{"compound": "AsTe₂Y₃", "space_group": "#164", "system": "+1.5% equibiaxial strain in (0001)", "method": "HSE06", "remark": "without LO-TO splitting", "highest-frequency Γ mode without LO–TO splitting [cm-1]": 205}
{"compound": "InGa5Sb6", "space_group": "R3", "method": "r2SCAN", "remark": "without LO-TO splitting", "highest-frequency Γ mode without LO–TO splitting [cm-1]": 221}
{"compound": "ordered CdS₀.₇₅Te₀.₂₅", "space_group": "#160", "method": "r2SCAN", "remark": "without LO-TO splitting", "highest-frequency Γ mode without LO–TO splitting [cm-1]": 290}
{"compound": "Mg2PbGeSb4", "space_group": "I-4", "method": "MACE-MPA-0 (machine-learned potential)", "remark": "without LO-TO splitting", "highest-frequency Γ mode without LO–TO splitting [cm-1]": 257}
{"compound": "BCuHg₂S₂Se₂", "space_group": "#31", "method": "SevenNet-l3i5 (machine-learned potential)", "remark": "without LO-TO splitting", "highest-frequency Γ mode without LO–TO splitting [cm-1]": 625}
{"compound": "WMo3Se8", "space_group": "P-6m2", "system": "+1.5% uniaxial strain along [11-20]", "method": "PET-OMAD-S+D3(BJ) (machine-learned potential)", "remark": "without LO-TO splitting", "highest-frequency Γ mode without LO–TO splitting [cm-1]": 355}
{"compound": "CaFe₂S₄", "space_group": "#87", "method": "HSE03", "remark": "without LO-TO splitting", "highest-frequency Γ mode without LO–TO splitting [cm-1]": 391}
{"compound": "GeSSe", "space_group": "#24", "method": "PET-MAD-S 1.6 (machine-learned potential)", "remark": "without LO-TO splitting", "highest-frequency Γ mode without LO–TO splitting [cm-1]": 372}
{"compound": "Hf3Ru2Pd", "space_group": "P4/mmm", "method": "r2SCAN", "remark": "without LO-TO splitting", "highest-frequency Γ mode without LO–TO splitting [cm-1]": 195}
{"compound": "Ba₂F₂OSe₂V₂", "space_group": "#139", "system": "-0.75% uniaxial strain parallel to [100]", "method": "PBEsol", "remark": "not the ground state; doubtful; without LO-TO splitting", "highest-frequency Γ mode without LO–TO splitting [cm-1]": 485}
{"compound": "CTi₃", "space_group": "#167", "system": "lattice parameters set to Ti₃O values", "method": "r2SCAN", "remark": "without LO-TO splitting", "highest-frequency Γ mode without LO–TO splitting [cm-1]": 661}
{"compound": "RuSc₂Zn₂", "space_group": "#139", "method": "r2SCAN", "remark": "without LO-TO splitting", "highest-frequency Γ mode without LO–TO splitting [cm-1]": 312}
{"compound": "HfNbSe₈Zr₂", "space_group": "#12", "system": "+2% equibiaxial strain in (100)", "method": "rVV10", "remark": "without LO-TO splitting", "highest-frequency Γ mode without LO–TO splitting [cm-1]": 239}
{"compound": "O₄SiZn₂", "space_group": "#65", "method": "SevenNet-0 (machine-learned potential)", "remark": "without LO-TO splitting", "highest-frequency Γ mode without LO–TO splitting [cm-1]": 820}
{"compound": "AgGaPt₂", "space_group": "#139", "method": "PBEsol", "remark": "without LO-TO splitting", "highest-frequency Γ mode without LO–TO splitting [cm-1]": 209}
{"compound": "CdO₃Zn₂", "space_group": "#156", "method": "r2SCAN", "remark": "without LO-TO splitting", "highest-frequency Γ mode without LO–TO splitting [cm-1]": 582}